Calculated properties

At the HLE16 level, monoclinic MnGeF4 (space group No. 15) shows a net moment of 0.83 μB per atom.
According to PBEsol+SOC, hexagonal UPt4B (space group No. 191) has a net moment of 0.28 μB per atom.
According to PBEsol+SOC, hexagonal V6NiBi2 (space group No. 189) (in the unit cell of Ti6NiBi2) has a net moment of 0.02 μB per atom.
At the r2SCAN meta-GGA level, tetragonal Fe5Si7 (space group No. 107) (-2% isotropic strain within the (001) plane) shows a net moment of 0.44 μB per atom.